Computed values

When an O atom (of a hydroxyl; neighbours Ga at 1.89 Å (which has 4 O), Ga at 1.89 Å (4 O); H at 1.005 Å; 1.0 Å from the defect) at interstitial H (charge +1; as a hydroxyl; nearest metals Ga at 2.4 Å, Zn at 2.6 Å, Ga at 2.6 Å, Ga at 3.1 Å and Zn at 3.1 Å) in amorphous InGaZnO4 is calculated with r2SCAN (remark: not checked against measurements; a learned potential made the glass; without the cell's charged background, about 0.2 eV higher per unit of positive charge; with the core hole its sign may differ), the initial-state O 1s binding energy relative to the average for oxygen in the defect-free film is 1.42 eV and the O 1s binding energy shift in the initial-state approximation, relative to the same atom without the defect is 1.33 eV. When an F atom (in BF2; bonded to B; one of 2 alike) of reacted BF3 (split into BF2 (on Si) and F (on Si)) on p(2×2) asymmetric-dimer reconstruction of clean Si(100) (coverage 0.85 × 10¹⁴ cm⁻²) is calculated with r2SCAN ΔSCF on r2SCAN+rVV10 geometries (remark: not checked against measurements; other products may be lower), the F 1s binding energy shift relative to F bonded to B in gas-phase BF3 is -2.90 eV, the initial-state contribution to the F 1s core-level shift relative to F bonded to B in gas-phase BF3 is -0.36 eV and the screening contribution to the F 1s binding energy shift with respect to F bound to B in gaseous BF3 is -2.54 eV. We ran RPBE//rev-vdW-DF2 on Al(iPr-amd) adsorbed on Al/Ni-terminated NiAl(110) (iPr-amd: N,N'-diisopropylacetamidinate) (remark: the same calculation in rev-vdW-DF2 missed its lab check) and found that its formation energy taking Al(s), CH4(g), NH3(g) and H2(g) as the reference states is 6.95 eV. When an isolated 1.41 nm thick (110) slab of cubic niobium (Nb) (#229) (6 atomic layers thick, [1-1-1] transport direction, T = 300 K) is calculated with PBEsol + non-self-consistent spin-orbit coupling on rescaled r2SCAN geometries (remark: not checked against measurements), the width-normalised Sharvin conductance G_Sh/W is 25.0 G₀/nm, the ballistic conductance per unit area is 1.39 ×10¹⁵ S/m², the Sharvin conductance per unit area relative to the bulk value is 0.725 and the σ/σ_bulk (same constant τ) is 0.579. We ran harmonic transition-state theory on r2SCAN+rVV10//rev-vdW-DF2 on the reaction CH3CH2CHC* → CH3CHCHC* + H* on Ni/Si-terminated NiSi(111) (remark: the same calculation in rev-vdW-DF2 missed its lab check on barriers) and found that its log10 of the forward rate constant in s⁻¹ at 200 °C is 1.2, its log10 of the forward rate constant in s⁻¹ at 300 °C is 3.3, its log10 of the forward rate constant in s⁻¹ at 400 °C is 4.8 and its log₁₀(k_−1/s⁻¹), reverse step, per site with θ = 1 for each reacting adsorbate, T = 300 °C is 2.4. When a C atom (in C3H9Si; bonded to 3 H and Si; C-Si 1.85 Å; one of 2 alike) of the adsorbed product of the step SiMe3Cl → SiMe3* + Cl* on bare α-Al2O3 (0001) substrate (coverage 0.73 × 10¹⁴ cm⁻²) is calculated with r2SCAN ΔSCF on r2SCAN+rVV10 geometries (remark: not checked against measurements; the product may have lower forms), the C 1s core-level shift with respect to C bound to 3 H and Si in gaseous trimethylchlorosilane is -1.78 eV, the initial-state part of the C 1s shift (relative to C bonded to 3 H and Si in gaseous SiMe3Cl) is -0.82 eV and the final-state (screening) part of the C 1s shift (relative to C bonded to 3 H and Si in gaseous SiMe3Cl) is -0.96 eV. We ran ωB97M-V/C-PCM//B3LYP-D4 on Ge–Si bond oxidation by aqueous HO2⁻ in the Ge(OSiH3)3-SiH3 cluster model of native-oxide-covered SiGe (stepwise oxidation mechanism, 3 additional explicit waters, etchant concentration 1 mol/L) (remark: this method missed its lab check; the vibrations don't confirm a saddle) and found that its ΔG of TS1 for Ge-O bond formation at 25 °C with respect to the separate reactants is 23.1 kJ mol⁻¹. When interstitial H near the interface of amorphous Al2O3 on β-Ga2O3(-201) (host a-Al2O3, depth from interface 1: 5.3 Å, bonded neighbors: 1 O at q = +1, 2 Al at q = -1) is calculated with HSE06 (remark: one site in one model; one charge is only metastable; this method missed its lab check), the ε(+1/-1) − E_VBM, a-Al2O3 is 3.86 eV and the separation between the amorphous Al2O3 conduction-band edge and the +1/-1 trap level, E_C − E_t is 1.58 eV. When Y-doped t-ZrO2 (P42/nmc) with 6.25% cation substitution, 1.56% charge-compensating and 1.56% uncompensated O vacancies per O site (zero stress, one Zr30Y2O62 special quasirandom structure (SQS)) is calculated with LDA (remark: not checked against measurements), the average ion-clamped dielectric constant ε_∞ is 5.82. When a Ga atom (bonded to 5 O at 1.88 to 1.97 Å) in a-InGaZnO (In:Ga:Zn = 1:3:2) (defect-free, melt-quenched sample 5) is calculated with HSE06 on r2SCAN geometries (remark: such values missed their lab check; a learned potential made the glass), the ⁷¹Ga quadrupolar coupling constant C_Q is 11.5 MHz. We ran ωB97M-V without VV10//ωB97X-D3(BJ) on gaseous OsF (name: osmium monofluoride) and found that its electric dipole moment is 2.86 D. We ran PBEsol ΔSCF on r2SCAN+rVV10 geometries on a surface Ir atom (bonded to H and 9 Ir; 1.2 Å below the adsorbate-free surface's top heavy atom) beside reacted B2H6 (split into B2H4 (on Ir and O) and 2 × H (on Ir)) on p(2×2)-O/Ir(111) (0.25 ML, fcc hollow) (coverage 0.98 × 10¹⁴ cm⁻²) (remark: its lab check passed, but had no case like this; other products may be lower) and found that its Ir 4f7/2 core-electron binding energy (CEBE) from E_F on a scale anchored to one measured line is 60.40 eV and its Ir 4f7/2 relative binding energy (substrate line set to zero) is -0.40 eV. We ran r2SCAN-D4//ωB97X-D3(BJ) on the ionizing collision of an electron with a free RuCl(OH) molecule producing Ru(OH) + Cl⁺ + 2e (remark: not checked against measurements) and found that its reaction threshold energy from thermochemistry at 0 K is 17.41 eV. We ran r2SCAN+rVV10 on rescaled rev-vdW-DF2 geometries on Cu in place of one Si atom in the top plane of the Si-terminated hexagonal MoSi2(10-11) surface (remark: the same calculation in rev-vdW-DF2 missed its lab check on pure metals) and found that its Cu_Si defect formation energy with chemical potentials from solid Cu and solid Si is 1.28 eV and its E_segr from a like site at 4.5 Å depth to this site (negative if exothermic) is 0.10 eV. We ran r2SCAN on Ge-doped GaAs (F-43m, 6.25% of Ga sites substituted, 1.4×10²¹ cm⁻³) (periodic dopants in the neutral charge state, lattice vectors of the r2SCAN-relaxed undoped host, spin-orbit effects omitted) (remark: not checked against measurements; the band is ill-defined at some k-points; the mass is rough, as the band is strongly mixed) and found that its band velocity at E_F normalised to the undoped value after correction for band folding by the dopant array is 0.97. We ran spin-polarized r2SCAN+rVV10 on geometries relaxed without spin on a shorted Hf0.5Zr0.5O2-based FeCAP (Pca21 phase, (111) orientation) with VN(111) electrodes terminated by vanadium (NaCl-type VN strained onto a cation-ordered film of 6 cation planes, sharp-interface monodomain model, polarization relative to the cubic CaF₂-type structure) (remark: the same calculation in HSE06 missed its lab check; the electrode is strained by up to 6.9%; an electrode reconstructed) and found that its electron Schottky barrier height with polarization pointing away from the interface is 1.02 eV, its conduction-band offset from the electrode Fermi level (P toward the interface) is 0.96 eV, its p-type Schottky barrier with polarisation pointing away from the interface is 3.59 eV and its p-type Schottky barrier with polarisation pointing towards the interface is 3.65 eV.